RPBE//PBE0-D3(BJ) run on gas-phase reaction CF3C(O)CCOH → OHCCCO + CF3 (remark: not checked against measurements) finished: ΔH_298K of reaction = 221.1 kJ mol⁻¹
ωB97M-V//ωB97X-D3(BJ) run on gas-phase oxidative addition WCp2 + SiH2Cl2 → WH(SiHCl2)Cp2 (remark: this method missed its lab check on transition metals' reaction enthalpies; strong spin-orbit coupling is left out) finished: 298 K reaction enthalpy = -227.3 kJ mol⁻¹, reaction Gibbs energy Δ_rG at 100 °C and 1 bar = -154.2 kJ mol⁻¹, reaction Gibbs energy Δ_rG at 200 °C and 1 bar = -134.3 kJ mol⁻¹, reaction Gibbs energy Δ_rG at 300 °C and 1 bar = -114.6 kJ mol⁻¹, reaction Gibbs energy Δ_rG at 400 °C and 1 bar = -94.9 kJ mol⁻¹
CCSD(T)//ωB97X-D3(BJ) run on ligand-exchange pathway from PtF6 + BH3 to PtHF5 + BH2F in the gas phase (remark: not checked against measurements; a large T1 diagnostic; a species has a lower, rearranged form; strong spin-orbit coupling is left out) finished: 298 K reaction enthalpy = -237.2 kJ mol⁻¹
optB88-vdW//PBE0-D3(BJ) run on gas-phase reaction Al(N(CH3)2)2(dmap) → Al(N(CH3)2)2 + dmap, dmap: 1-dimethylamino-2-propoxide (remark: not checked against measurements) finished: ΔH_298K of reaction = 499.7 kJ mol⁻¹
r2SCAN-D4//ωB97X-D3(BJ) run on gas-phase reaction RuO4 + Si(NH2)(OSiH3)3 → RuO3(NHSi(OSiH3)3)(OH), second reactant: a molecular model of an amino group on oxide; surface modeled: silicon oxynitride (remark: not checked against measurements; a species has a lower, rearranged form) finished: 298 K reaction enthalpy = 84.3 kJ mol⁻¹
ωB97M-V//PBE0-D3(BJ) run on gas-phase reaction MgBr2 + H2O → MgBr(OH) + HBr (remark: not checked against measurements) finished: ΔH_298K for the reaction = 80.1 kJ mol⁻¹, reaction Gibbs energy, Δ_rG, at T = 298 K and p = 1 bar = 75 kJ mol⁻¹, reaction Gibbs energy, Δ_rG, at T = 500 K and p = 1 bar = 71 kJ mol⁻¹, reaction Gibbs energy, Δ_rG, at T = 700 K and p = 1 bar = 67 kJ mol⁻¹
ωB97M-V//PBE0-D3(BJ) run on gas-phase reaction MoO2Cl2 + H2O → MoO2Cl(OH) + HCl (remark: not checked against measurements) finished: ΔH_298K for the reaction = 20.8 kJ mol⁻¹, reaction Gibbs energy, Δ_rG, at T = 298 K and p = 1 bar = 19 kJ mol⁻¹, reaction Gibbs energy, Δ_rG, at T = 500 K and p = 1 bar = 17 kJ mol⁻¹, reaction Gibbs energy, Δ_rG, at T = 700 K and p = 1 bar = 15 kJ mol⁻¹
PW6B95-D3(BJ)//ωB97X-D3(BJ) run on gas-phase ligand exchange Rh(acac)3 + BH3 → RhH(acac)2 + BH2OC(CH3)(CHC(CH3)(O)), acac: acetylacetonate (remark: not checked against measurements) finished: 298 K reaction enthalpy = -124.2 kJ mol⁻¹